DFT results

Calculations on Al incorporated on the Ge sublattice (site 3 of 5) in SiGe5N8 (Pm) (1 out of 10) with r2SCAN (remark: doubtful: it includes the strain energy of another functional's geometry) yield a substitutional energy of -1.39 eV. With PET-MAD-S 1.6 (machine-learned potential), we obtain for P incorporated on the Te sublattice (site 3 of 6) in a sheet of BiSb3Te6 (1 out of 18) a substitutional energy of 0.85 eV.